Computed values

r2SCAN+rVV10 gives rock-salt Zn<sub>0.67</sub>Mg<sub>0.33</sub>O with 12.5% La substitution and 6.25% compensating cation vacancies (both per cation site) (stress-free, one quasi-random Zn23Mg16La6O48 cell) a mean Bader net atomic charge on zinc of 1.29 e, a mean Bader net atomic charge on magnesium of 1.75 e, a mean Bader net atomic charge on lanthanum of 2.06 e and a mean Bader net atomic charge on oxygen of -1.46 e.